| Compound | Space group | Case | Theory | Result |
|---|---|---|---|---|
| Co3IrPd2 | Amm2 | - | DFT (r2SCAN) | shear modulus μ 74 GPa; Young's modulus E 199 GPa |
| perovskite-type CdVO₃ | - | - | r2SCAN+U | total magnetic moment per atom 0.00 Bohr magnetons per atom |
| BiSb2Te3 | P-3m1 | - | r2SCAN+rVV10 | heat of formation -0.16 eV per atom |
| BaSrSiO4 | Pnma | - | hybrid DFT (HSE06) | total magnetic moment per atom 0.00 Bohr magnetons per atom |
| delafossite LaCuO₂ | R3̄m | - | DFT (r2SCAN) | heat of formation -2.51 eV per atom |
| HfTiC | F4̄3m | - | DFT (r2SCAN) | total magnetic moment per atom 0.00 Bohr magnetons per atom |
| Os₂VAl(111) slab | Fm3̄m | - | DFT (r2SCAN) | specific surface energy 3.64 J/m² |
| TcIn₂₆P₂₆Se | F4̄3m | - | r2SCAN+rVV10 | volume per atom 25.4 A^3/atom |
| Cd₇(SH)S₆Cl | P2₁/m | - | HSE06+D3 | total magnetic moment per atom 0.00 Bohr magnetons per atom |
| HoErOs₂B₄(011) slab | P2₁/m | - | r2SCAN+rVV10 | specific surface energy 2.60 J/m² |
| NbIn | P4/nmm | - | r2SCAN+rVV10 | shear modulus μ 53 GPa; Young's modulus E 140 GPa |
| Ba₂GaV₂O₉ | P2₁/m | - | r2SCAN+U | shear modulus μ 31 GPa; Young's modulus E 78 GPa |
| FeCo₅Ge₂ | P4/mmm | - | DFT (r2SCAN) | shear modulus μ 94 GPa; Young's modulus E 241 GPa |
| Cu11As | P-3m1 | (20-21) surface | DFT (r2SCAN) | specific surface energy 1.29 J/m² |
| Ba₂LuZrHO₅ | Cm | - | DFT (r2SCAN) | total magnetic moment per atom 0.00 Bohr magnetons per atom |
| CuTcO₄ | P6₃mc | - | r2SCAN+U+rVV10 | heat of formation -1.27 eV per atom |